Crystal, Functional, Bond dissociation enthalpy (BDE) at 298 K [kJ mol⁻¹]
gas-phase reaction SeMeCl → SeCl + Me, CCSD(T)//PBE0-D3(BJ), 257.6